Simulation summary

AlIn2Sc4N7 [R3m] / PET-MAD-S 1.6+D3(BJ) (machine-learned potential) / bulk modulus 213 GPa
Na2LaScSeS3 [Pm] / DFT (PBEsol) / bulk modulus 45 GPa
Pb6S5Te [C2/m] / DFT (PBEsol) / bulk modulus 56 GPa
In4ScLu3 [I4/mmm] / DFT (PBEsol) / bulk modulus 68 GPa